Computed values

Within DFT-r2SCAN, the (100) surface of MgCdTe2 in P-4m2 is found to have a γ_surf of 0.33 J m-2.

The (100) surface plane of G-La2Si2O7 was studied in DFT-r2SCAN (remark: perhaps lowered by a distortion), where its γ_surf equals 0.82 J m-2.

The (010) surface plane of Ca5P8 in C2/m was studied in DFT-r2SCAN, where its γ_surf equals 0.72 J m-2.

Within DFT-r2SCAN, the (100) surface of Pb2O3 in P21/c is found to have a γ_surf of 0.41 J m-2.